Calculations on neutral antisite Re on the Se sublattice (next to 3 Mo) in Mo₃ReS₄Se₄ in Imm2 (24-atom cell, from the pure elements) with r2SCAN (remark: doubtful: it includes the strain energy of another functional's geometry) yield a ΔEf of 6.18 eV. With HISS, we obtain for the (001) surface of ScZrGe in P4/nmm (15.0 Å film) a calculated energy gap of 0.00 eV. Calculations on the (0001) surface of TaSn₂ in P6₄22 (14.8 Å film) with r2SCAN+SOC yield a surface energy σ of 1.23 J m-2. Calculations on Nb₆CP₂ in C2/m with r2SCAN yield a lattice constant a of 10.45 Å, a lattice constant b of 3.348 Å and a length of lattice vector c of 7.822 Å. Calculations on Co₂Ag₅Al in P4mm with r2SCAN yield a formation energy per atom of 0.13 eV per atom. With r2SCAN, we obtain for the (101̄0) surface of Zr₃Pt₂PdZn₃ in P6̄2m (6.2 Å film) an electronic density of states near the Fermi level (within about 0.2 eV) of 0.802 states/eV per atom. Calculations on CoIrIn₄ in I422 with PBEsol yield a ρ of 10.42 g/cm³, a mean nearest-neighbour (NN) spacing of 2.731 Å, a mean Ir–neighbor distance (10 nearest neighbors) of 2.741 Å and a mean Co–neighbor distance (10 nearest neighbors) of 2.741 Å. Calculations on Co₃NiB₄ in Pm with r2SCAN yield a mean Co–neighbor distance (7 nearest neighbors) of 2.103 Å and a mean Ni–neighbor distance (7 nearest neighbors) of 2.130 Å. Calculations on the (100) surface of TiMn₂Ga₃ in Cmmm (7.6 Å film) with PBEsol (remark: doubtful) yield a surface energy σ of 1.59 J m-2. With r2SCAN, we obtain for a substitutional Rh impurity at the Co site (6-fold site) in Co₂Al₅ in P6₃/mmc (1 in 8) a ΔE_sub of -0.93 eV. Calculations on MgCo₃Al₂ in P4/mmm with PBEsol yield a formation energy per atom of -0.35 eV per atom. Calculations on a substitutional Sb impurity at the Bi site (3-fold site) in LuBiO₃ in Cc (1 in 8) with SevenNet-l3i5 (machine-learned potential) (remark: doubtful) yield a ΔE_sub of -0.20 eV. Calculations on the (010) surface of MgTe in Pmmn (7.0 Å film) with PBEsol yield an ionization energy of 5.66 eV. Calculations on the (112̄0) surface of CoNiCu₂ in P3m1 (5.0 Å film) with r2SCAN yield an E_vac − EF of 4.34 eV. Calculations on a neutral N vacancy in NbN in P-62m (36-atom cell) with r2SCAN yield an average outward breathing displacement of the defect's nearest neighbours of -0.006 Å and a maximum host-atom displacement of 0.062 Å. Calculations on Fe₄Pt₄Ni in I4/mmm with PBEsol+SOC yield an electronic density of states near the Fermi level (within about 0.2 eV) of 1.075 states/eV per atom, a highest spin magnetic moment among all atomic sites of 2.786 μB and a maximum magnitude of the site-projected orbital moment of 0.052 μB. Calculations on a substitutional Br impurity at the S site in Np₄SO₃ in Pm3̄m (1 in 4) with PBEsol (remark: doubtful) yield an electronic density of states near the Fermi level (within about 0.4 eV) of 2.089 states/eV per atom and a spin polarization around the Fermi energy of 75.07 %. With PBEsol+DMFT, we obtain for the (101) surface of CaLaCo4P4 in P4/mmm (10.6 Å film) a largest local d moment surviving at long times in the paramagnet of 0.304 μB, a maximum instantaneous local moment of a d shell of 1.394 μB and a quasiparticle mass renormalization of 1.373. With HSE06, we obtain for W₃MoSi₂C₆ in P3m1 an electronic density of states near the Fermi level (within about 0.4 eV) of 0.377 states/eV per atom. Calculations on a neutral vacant Pb site (6-fold site) in Pb₂AsI in R3m (28-atom cell, from the pure elements) with PBEsol yield a ΔEf of 1.27 eV. With PBEsol, we obtain for a thin (100)-oriented layer of Ta₃Mo (about 9 Å thick ({110} on the underlying cubic axes), with W for the outermost Mo) an E_vac − EF of 4.82 eV. Calculations on the (001) surface of bismuth orthoniobate in I4₁/a (8.4 Å film) with r2SCAN+rVV10 yield a surface energy σ of 0.83 J m-2. With HSE06, we obtain for neutral antisite Mg on the Li sublattice (site 1 of 2) in Li₂MgRuO₄ in P2/m (32-atom cell) a calculated E_LUMO − E_HOMO of 0.860 eV, a total spin moment ms of the cell of 7 μB and a highest spin magnetic moment among all atomic sites of 1.304 μB. With HISS, we obtain for a (001) film of MgAs2 (about 8 Å thick, with Sb for the outermost As) a calculated energy gap of 1.73 eV. Calculations on a thin (001)-oriented layer of LaPtGa₂ (about 9 Å thick (on the ordered crystal's own axes), with In for the outermost Ga) with r2SCAN yield an electronic density of states near the Fermi level (within about 0.2 eV) of 0.708 states/eV per atom. With PET-OMAD-S (machine-learned potential), we obtain for InAlTe₃ in Cc (remark: without LO-TO splitting) an ω_max(Γ) of 342 cm-1. With GAM, we obtain for neutral antisite Nb on the Rh sublattice in ScNbRuRh in F4̄3m (32-atom cell) an electronic density of states near the Fermi level (within about 0.4 eV) of 0.751 states/eV per atom. With PBEsol, we obtain for a substitutional Ni impurity at the Co site (site 1 of 2) in C14 NbCo₂ in P6₃/mmc (1 in 24) a ΔE_sub of 0.00 eV. Calculations on a neutral vacant O site (site 1 of 2) in Sr₃MoO₆ in R3̄ (40-atom cell) with HSE06 (remark: doubtful: two programs disagree under PBEsol) yield a highest spin magnetic moment among all atomic sites of 0.582 μB. With HSE06, we obtain for a substitutional Ti impurity at the Sc site in pyrochlore Sc₂Mn₂O₇ (1 in 8) (remark: doubtful: it includes the strain energy of another functional's geometry) a ΔE_sub of 1.93 eV. With LDA, we obtain for ordered NbW₀.₅Mo₀.₅ in F4̄3m an electronic density of states near the Fermi level (within about 0.2 eV) of 0.621 states/eV per atom and a mean Fermi speed of 7.796 10⁵ m/s. With HSE06, we obtain for a substitutional Si impurity at the As site (site 2 of 3) in Ca₂Pt₃CuAs₄ in C222 (1 in 12) an electronic density of states near the Fermi level (within about 0.4 eV) of 0.274 states/eV per atom.